a Si$_{1-x}$Ge$_x$ (x = 0.78125)/Si$_{1-x}$Sn$_x$ (x = 0.0625) heterostructure (substrate: Si(001)) was studied in HSE06 + spin-orbit coupling, where its electron barrier from the first layer into the second equals -0.311 eV, its hole barrier from the first layer into the second equals 0.567 eV, its calculated first layer's gap equals 0.590 eV and its calculated second layer's gap equals 0.846 eV. dihafnium silicide (space group P6$_2$22, no. 180) was studied in r²SCAN, where its density equals 11.45 g/cm³, its energy above competing phases equals 21 meV/atom, its cohesive energy equals 6.57 eV/atom and its states at Fermi level equals 0.39 per eV per atom. When Hf2Si (C16, I4/mcm) is measured, the density is 11.7 g/cm³ (X-ray density).